{"compound": "InGaAl5As7", "space_group": "Cm", "system": "+2% uniaxial strain along [010]", "method": "GFN1-xTB (tight binding)", "E_strain [meV/atom]": 1.708, "uniaxial tensile stress (negative in compression) [GPa]": 1.181}
{"compound": "HfTi3VN5", "space_group": "Cm", "system": "-1% biaxial strain in the (100) plane", "method": "GFN1-xTB (tight binding)", "E_strain [meV/atom]": 2.102, "average of the two in-plane principal stresses (tension taken as positive) [GPa]": -4.617}
{"compound": "Hf2TeSeS2", "system": "2D sheet, +0.5% biaxial strain in its plane", "method": "PET-MAD-S 1.6+D3(BJ) (machine-learned potential)", "E_strain [meV/atom]": 0.475, "mean normal membrane stress (tension positive) [N/m]": 0.372}
{"compound": "BaSrTi2O6", "space_group": "R3m", "system": "-2.4% biaxial strain in the (0001) plane", "method": "MACE-MPA-0 (machine-learned potential)", "E_strain [meV/atom]": 15.88, "average of the two in-plane principal stresses (tension taken as positive) [GPa]": -8.616}
{"compound": "YSc2InN4", "space_group": "R3m", "system": "+1.5% biaxial strain in the (0001) plane", "method": "PET-MAD-S 1.6 (machine-learned potential)", "E_strain [meV/atom]": 7.062, "average of the two in-plane principal stresses (tension taken as positive) [GPa]": 5.863}
{"compound": "MoS2", "system": "2D sheet, -1.6% uniaxial strain in its plane, at right angles to a shortest lattice vector", "method": "REBO (force field)", "E_strain [meV/atom]": 3.252, "uniaxial membrane stress (negative in compression) [N/m]": -2.266}
{"compound": "BiInSb4Te9", "system": "2D sheet, +1.6% biaxial strain in its plane", "method": "PET-MAD-S 1.6 (machine-learned potential)", "E_strain [meV/atom]": 3.503, "mean normal membrane stress (tension positive) [N/m]": 1.075}
{"compound": "perovskite CaHfO3", "system": "+1.5% biaxial strain in the (100) plane", "method": "PET-OMat-S (machine-learned potential)", "E_strain [meV/atom]": 5.222, "average of the two in-plane principal stresses (tension taken as positive) [GPa]": 4.203}
{"compound": "Ga3Al3P2As4", "space_group": "P3m1", "system": "+3.38% shear strain between [1-100] and [0001]", "method": "PET-OMat-S (machine-learned potential)", "E_strain [meV/atom]": 2.729, "shear stress [GPa]": 1.166}
{"compound": "C14 TaCr2", "system": "+2.4% biaxial strain in the (11-20) plane", "method": "PET-OMAD-S (machine-learned potential)", "E_strain [meV/atom]": 9.047, "average of the two in-plane principal stresses (tension taken as positive) [GPa]": 4.917}
{"compound": "rhombohedral Ba2BiTaO6", "system": "-0.8% biaxial strain in the (0001) plane", "method": "SevenNet-0+D3(BJ) (machine-learned potential)", "E_strain [meV/atom]": 1.304, "average of the two in-plane principal stresses (tension taken as positive) [GPa]": -1.624}
{"compound": "HfZrNb2O8", "space_group": "Amm2", "system": "-2% biaxial strain in the (001) plane", "method": "r²SCAN", "E_strain [meV/atom]": 17.42, "average of the two in-plane principal stresses (tension taken as positive) [GPa]": -12.85}
{"compound": "Hg4SnGeSe8", "space_group": "C2", "system": "+1.2% uniaxial strain along [010]", "method": "r²SCAN", "E_strain [meV/atom]": 0.337, "uniaxial tensile stress (negative in compression) [GPa]": 0.321}
{"compound": "CuAlO2", "space_group": "Pna21", "system": "+2% biaxial strain in the (010) plane", "method": "GGA-PBEsol", "E_strain [meV/atom]": 4.090, "average of the two in-plane principal stresses (tension taken as positive) [GPa]": 3.200}
{"compound": "In3PSb2", "space_group": "I4/mmm", "system": "+1.6% uniaxial strain along [100], other dimensions held", "method": "SevenNet-0 (machine-learned potential)", "E_strain [meV/atom]": 1.481, "uniaxial tensile stress (negative in compression) [GPa]": 1.081}
{"compound": "Al3P2As", "space_group": "P3m1", "system": "+1.5% uniaxial strain along [1-100]", "method": "GFN1-xTB (tight binding)", "E_strain [meV/atom]": 1.406, "uniaxial tensile stress (negative in compression) [GPa]": 1.405}
{"compound": "ordered Mg0.75Zn0.25O", "space_group": "Cmmm", "system": "-2.4% uniaxial strain along [010], other dimensions held", "method": "PET-OMat-S (machine-learned potential)", "E_strain [meV/atom]": 4.782, "uniaxial tensile stress (negative in compression) [GPa]": -6.892}
{"compound": "NbP", "space_group": "I41md", "system": "+0.8% biaxial strain in the (001) plane", "method": "PET-OMAD-S (machine-learned potential)", "E_strain [meV/atom]": 1.989, "average of the two in-plane principal stresses (tension taken as positive) [GPa]": 2.558}
{"compound": "Zn7S2Se5", "space_group": "R3m", "system": "+1.5% uniaxial strain along [0001]", "method": "Stillinger-Weber (force field)", "E_strain [meV/atom]": 1.386, "uniaxial tensile stress (negative in compression) [GPa]": 1.359}
{"compound": "GeSb2Se4", "space_group": "R-3m", "system": "+0.75% biaxial strain in the (0001) plane", "method": "GGA-PBEsol", "E_strain [meV/atom]": 0.035, "average of the two in-plane principal stresses (tension taken as positive) [GPa]": 0.115}
{"compound": "Al4HfTiO10", "space_group": "Amm2", "system": "+1.2% biaxial strain in the (001) plane", "method": "MACE-MPA-0+D3(BJ) (machine-learned potential)", "E_strain [meV/atom]": 3.424, "average of the two in-plane principal stresses (tension taken as positive) [GPa]": 4.181}
{"compound": "ordered Ge0.3Si0.7", "space_group": "R3m", "system": "+0.8% biaxial strain in the (010) plane", "method": "Tersoff (force field)", "E_strain [meV/atom]": 1.585, "average of the two in-plane principal stresses (tension taken as positive) [GPa]": 1.505}
{"compound": "ordered Sc0.5In0.5N", "space_group": "R-3m", "system": "+3% biaxial strain in the (11-20) plane", "method": "GGA-PBEsol", "remark": "doubtful", "E_strain [meV/atom]": 26.02}
{"compound": "Sn2ZnO3", "space_group": "C2/m", "system": "+2% biaxial strain in the (001) plane", "method": "r²SCAN", "remark": "doubtful", "E_strain [meV/atom]": 5.856}